Calculations on the reaction Al(CH3COO)3* → Al vacancy + Al(CH3COO)3(g) at a top Al atom (originally bonded to 5 F) on alpha-AlF3 (01-12), 5-fold coordinated site (1.92 nm² surface cell) with rev-vdW-DF2//r2SCAN+rVV10 (remark: not checked against measurements; a state may be metastable) yield a desorption energy (E_des) of the etch product of 4.70 eV.